DFT results

| Compound | Symmetry | Case | Theory | Remark | Formation enthalpy [eV atom⁻¹] |
|---|---|---|---|---|---|
| cubic zirconium platinum germanide (ZrPtGe) | F-43m | - | LDA | - | -1.03 |
| monoclinic ZrSi₅N₈ | Pm | - | PBE | doubtful: it includes the strain energy of another functional's geometry | -0.95 |
| MgZrO3 | R3c | - | PBEsol | - | -3.17 |
| orthorhombic manganese boride (MnB₄) | Pnnm | ferromagnetic order | LDA | doubtful: it includes the strain energy of another functional's geometry | -0.32 |